DFT results

At the HSE06 ΔSCF on r²SCAN+rVV10 geometries level, a Ti atom (in Br2Ti; bonded to 2 Br, and to 2 O of the surface) of the adsorbed product of the step O-H* + O-TiBr3* → (O)2TiBr2* + HBr (earlier: TiBr4 binds at O-H and loses Br as HBr) on hydroxylated anatase TiO2(001), with 4.7 terminal OH per nm² (coverage 0.78 per nm²) (remark: its lab check passed, but had no case like this; the real surface's full reconstruction is left out; the product may have lower forms; less sure for a transition metal in a compound) shows a ΔBE(Ti 2p3/2) vs. the substrate peak of -0.86 eV.